{"compound": "HNiOCl", "space_group": "P63mc", "system": "(11-20) surface, 6.6 Å film", "method": "r2SCAN+rVV10", "electron affinity [eV]": 4.8}
{"compound": "Mg2HgZn2Te5", "space_group": "Imm2, No. 44", "system": "(100) surface plane, 6.7 Å film", "method": "HISS", "electron affinity [eV]": 3.2}
{"compound": "Ga4AlN2As3", "space_group": "R3m, No. 160", "system": "(11-20) surface plane, 3.7 Å film", "method": "DFT (PBEsol)", "electron affinity [eV]": 3.5}
{"compound": "europium(II) chloride (EuCl2)", "space_group": "Pnma, No. 62", "system": "(010) surface plane, 4.4 Å film", "method": "DFT (PBEsol)", "electron affinity [eV]": 2.5}
{"compound": "Sb3AsS6", "system": "sheet", "method": "hybrid DFT (HSE06)", "remark": "doubtful: it relaxed to a cell whose proportions differ from the given one's by over 8%", "electron affinity [eV]": 4.3}
{"compound": "ScBr3", "space_group": "R-3", "system": "sheet, 4 layers", "method": "DFT-LDA", "electron affinity [eV]": 4.6}
{"compound": "TlAsTe2", "space_group": "R3m, No. 160", "system": "(11-20) surface plane, 10.4 Å film", "method": "DFT (PBEsol)", "electron affinity [eV]": 3.9}
{"compound": "SiSn", "space_group": "Pnnm, No. 58", "system": "(001) surface plane, 10.6 Å film, hydrogen-capped", "method": "HSEsol", "electron affinity [eV]": 3.3}
{"compound": "uranyl fluoride (UO2F2)", "system": "S at the F position (SF) in a sheet, 1 in 14", "method": "DFT (r2SCAN)", "remark": "doubtful: the result may have an error that comes from the set-up or the analysis", "electron affinity [eV]": 7.6}
{"compound": "SC16 gallium arsenide", "space_group": "Pa-3, No. 205", "system": "(001) surface plane, 3.5 Å film", "method": "DFT-LDA", "electron affinity [eV]": 4.1, "experiment": "GaAs (cubic, F-43m): electron affinity = 4.07 eV"}
{"compound": "CsSnF3", "space_group": "Pnma", "system": "(010) surface, 9.0 Å film", "method": "DFT (r2SCAN)", "electron affinity [eV]": 1.2}
{"compound": "YHSe2", "system": "sheet", "method": "hybrid DFT (HSE06)", "electron affinity [eV]": 3.9}
{"compound": "MgCd2Zn2S5", "space_group": "Cm, No. 8", "system": "(010) surface plane, 5.9 Å film", "method": "HISS+SOC", "electron affinity [eV]": 3.2}
{"compound": "scandium oxyiodide (ScOI)", "system": "Br at the I position (BrI) (2-fold site) in a sheet, 25% Br", "method": "vdW-DF-cx", "remark": "doubtful", "electron affinity [eV]": 4.0}
{"compound": "In4GaAsSb4", "space_group": "R3m", "system": "(11-20) surface, 6.7 Å film", "method": "DFT (r2SCAN)", "electron affinity [eV]": 4.4}
{"compound": "GeSSe", "space_group": "P21/c, No. 14", "system": "sheet, 2 layers", "method": "DFT-LDA", "electron affinity [eV]": 4.2}
{"compound": "Sc3InGaN5", "space_group": "Imm2, No. 44", "system": "(010) surface plane, 6.8 Å film", "method": "MS0", "electron affinity [eV]": 2.7}
{"compound": "ScO2", "space_group": "C2/m", "system": "(010) surface, 6.7 Å film", "method": "r2SCAN+D3(BJ)", "electron affinity [eV]": 1.6}
{"compound": "InGa2BAs4", "space_group": "R3m, No. 160", "system": "(11-20) surface plane, 3.9 Å film", "method": "DFT (PBEsol)", "electron affinity [eV]": 3.8}
{"compound": "GaAl4P4As", "space_group": "Cm, No. 8", "system": "(010) surface plane, 3.9 Å film", "method": "TM", "electron affinity [eV]": 3.7}
{"compound": "Ag3AuS2", "space_group": "Ibam", "system": "(010) surface, 19.0 Å film", "method": "HSE12+SOC", "electron affinity [eV]": 3.2}
{"compound": "Mg3SSe2", "space_group": "Immm, No. 71", "system": "(100) surface plane, 3.8 Å film", "method": "EV93", "electron affinity [eV]": 2.9}
{"compound": "Li2TaO3", "space_group": "C2/m, No. 12", "system": "(010) surface plane, 8.8 Å film", "method": "DFT (PBEsol)", "electron affinity [eV]": 2.9}
{"compound": "GaAl4P2As3", "space_group": "I-4m2, No. 119", "system": "(100) surface plane, 5.9 Å film", "method": "HISS", "electron affinity [eV]": 4.9}